Calculated properties

Q: What does r2SCAN+rVV10 give for In$_{28.2}$Mg$_{7.5}$Al$_{5.8}$O$_{58.5}$ glass (remark: a learned potential made the glass)?
A: The Cahill-Pohl minimum thermal conductivity at 300 K is 0.97 W/(m K), the Cahill-Pohl minimum thermal conductivity at high temperature is 1.1 W/(m K), the longitudinal speed of sound is 5.33 km/s and the transverse speed of sound is 2.73 km/s.

Q: What does r2SCAN+rVV10 give for Hf$_{14.9}$Zr$_{10.8}$Al$_{5.4}$Ta$_{2.7}$O$_{66.2}$ glass (remark: a learned potential made the glass)?
A: The Cahill-Pohl minimum thermal conductivity at 300 K is 1.0 W/(m K), the Cahill-Pohl minimum thermal conductivity at high temperature is 1.1 W/(m K), the longitudinal speed of sound is 5.33 km/s and the transverse speed of sound is 2.79 km/s.

Task: estimate the r2SCAN+rVV10 result for Hf–Zr–Y–Si–O–N glass (20.5 at.% Hf, 7.6 at.% Zr, 5.7 at.% Y, 4.2 at.% Si, 40.4 at.% O and 21.7 at.% N) (remark: a learned potential made the glass).
Answer: Cahill-Pohl minimum thermal conductivity at 300 K 0.96 W/(m K), Cahill-Pohl minimum thermal conductivity at high temperature 1.1 W/(m K), longitudinal speed of sound 5.25 km/s and transverse speed of sound 2.74 km/s

Q: What does r2SCAN+rVV10 give for amorphous Si65La35 oxide (remark: a learned potential made the glass)?
A: The Cahill-Pohl minimum thermal conductivity at 300 K is 0.88 W/(m K), the Cahill-Pohl minimum thermal conductivity at high temperature is 0.98 W/(m K), the longitudinal speed of sound is 4.95 km/s and the transverse speed of sound is 2.67 km/s.

Q: What does r2SCAN+rVV10 give for Al$_{37.6}$Hf$_{2}$O$_{60.4}$ glass (remark: a learned potential made the glass)?
A: The Cahill-Pohl minimum thermal conductivity at 300 K is 1.4 W/(m K), the Cahill-Pohl minimum thermal conductivity at high temperature is 1.9 W/(m K), the longitudinal speed of sound is 7.80 km/s and the transverse speed of sound is 4.28 km/s.

Task: estimate the r2SCAN+rVV10 result for GaGeAsSe glass (atomic ratio Ga:Ge:As:Se = 20:25:6:49) (remark: a learned potential made the glass; its conductivities tend to be high).
Answer: Cahill-Pohl minimum thermal conductivity at 300 K 0.39 W/(m K), Cahill-Pohl minimum thermal conductivity at high temperature 0.41 W/(m K), longitudinal speed of sound 3.03 km/s and transverse speed of sound 1.69 km/s

Q: What does r2SCAN+rVV10 give for Ta$_{16.7}$Y$_{16.7}$O$_{66.7}$ glass (remark: a learned potential made the glass)?
A: The Cahill-Pohl minimum thermal conductivity at 300 K is 0.86 W/(m K), the Cahill-Pohl minimum thermal conductivity at high temperature is 0.95 W/(m K), the longitudinal speed of sound is 4.69 km/s and the transverse speed of sound is 2.44 km/s.

Task: estimate the r2SCAN+rVV10 result for amorphous Ge40As25S35 (remark: a learned potential made the glass; its conductivities tend to be high).
Answer: Cahill-Pohl minimum thermal conductivity at 300 K 0.47 W/(m K), Cahill-Pohl minimum thermal conductivity at high temperature 0.49 W/(m K), longitudinal speed of sound 3.42 km/s and transverse speed of sound 1.95 km/s

Task: estimate the r2SCAN+rVV10 result for AsTeS glass (atomic ratio As:Te:S = 7:20:73) (remark: a learned potential made the glass; its conductivities tend to be high).
Answer: Cahill-Pohl minimum thermal conductivity at 300 K 0.29 W/(m K), Cahill-Pohl minimum thermal conductivity at high temperature 0.30 W/(m K), longitudinal speed of sound 2.38 km/s and transverse speed of sound 1.27 km/s

Task: estimate the r2SCAN+rVV10 result for Ta$_{18.7}$Hf$_{5.1}$Ge$_{3.3}$Si$_{3}$O$_{69.8}$ glass (remark: a learned potential made the glass).
Answer: Cahill-Pohl minimum thermal conductivity at 300 K 0.76 W/(m K), Cahill-Pohl minimum thermal conductivity at high temperature 0.81 W/(m K), longitudinal speed of sound 4.01 km/s and transverse speed of sound 2.26 km/s

Q: What does r2SCAN+rVV10 give for SiB$_{0.5}$N$_{1.833}$ glass (mass density 2.854 g cm⁻³) (remark: a learned potential made the glass)?
A: The Cahill-Pohl minimum thermal conductivity at 300 K is 1.6 W/(m K), the Cahill-Pohl minimum thermal conductivity at high temperature is 2.6 W/(m K), the longitudinal speed of sound is 10.3 km/s and the transverse speed of sound is 6.02 km/s.

Q: What does r2SCAN+rVV10 give for Hf–Lu–O–N glass (28.2 at.% Hf, 12.1 at.% Lu, 29.8 at.% O and 29.8 at.% N) (remark: a learned potential made the glass)?
A: The Cahill-Pohl minimum thermal conductivity at 300 K is 0.85 W/(m K), the Cahill-Pohl minimum thermal conductivity at high temperature is 0.93 W/(m K), the longitudinal speed of sound is 4.64 km/s and the transverse speed of sound is 2.39 km/s.

Task: estimate the r2SCAN+rVV10 result for GeTeSeS glass (atomic ratio Ge:Te:Se:S = 40:21:18:21) (remark: a learned potential made the glass; its conductivities tend to be high).
Answer: Cahill-Pohl minimum thermal conductivity at 300 K 0.33 W/(m K), Cahill-Pohl minimum thermal conductivity at high temperature 0.34 W/(m K), longitudinal speed of sound 2.69 km/s and transverse speed of sound 1.48 km/s

Q: What does r2SCAN+rVV10 give for AsSe glass (atomic ratio As:Se = 29:71) (remark: a learned potential made the glass; its conductivities tend to be high)?
A: The Cahill-Pohl minimum thermal conductivity at 300 K is 0.25 W/(m K), the Cahill-Pohl minimum thermal conductivity at high temperature is 0.25 W/(m K), the longitudinal speed of sound is 2.10 km/s and the transverse speed of sound is 1.12 km/s.

Q: What does r2SCAN+rVV10 give for amorphous In39Sn39Ga22 oxide (remark: a learned potential made the glass)?
A: The Cahill-Pohl minimum thermal conductivity at 300 K is 0.94 W/(m K), the Cahill-Pohl minimum thermal conductivity at high temperature is 1.1 W/(m K), the longitudinal speed of sound is 5.17 km/s and the transverse speed of sound is 2.56 km/s.

Task: estimate the r2SCAN+rVV10 result for Ge$_{10.8}$Sn$_{10.1}$In$_{8.6}$Zn$_{7.9}$O$_{62.6}$ glass (remark: a learned potential made the glass).
Answer: Cahill-Pohl minimum thermal conductivity at 300 K 0.92 W/(m K), Cahill-Pohl minimum thermal conductivity at high temperature 1.0 W/(m K), longitudinal speed of sound 4.97 km/s and transverse speed of sound 2.53 km/s